Simulation summary

rutile (TiO2), fluorine replacing oxygen (F_{O}), charge 0, spin 1/2, about Cs symmetry, nucleus: O with 3 Ti at 1.88 to 1.98 Å, 1.98 Å from the atom with the most spin; DD-PBE0 on HSE06 geometries; Fermi contact hyperfine coupling a_iso of ¹⁷O: 6.70 MHz; ¹⁷O axial hyperfine parameter b with A∥ = a + 2b: -3.60 MHz; spin-up minus spin-down electron count in the atom's Voronoi cell: 0.018 electrons